{"compound": "S substituting for Al at the Σ3 (112)[1-10] symmetric tilt grain boundary in CsCl-type RuAl", "system": "substituting on the most compressed Al site, one solute atom per 0.87 nm²", "method": "DFT-r2SCAN", "remark": "not checked against measurements; the host has moments that may be an artifact", "impurity segregation energy with respect to a substitutional lattice site in bulk RuAl (negative if bound) [eV]": 0.13}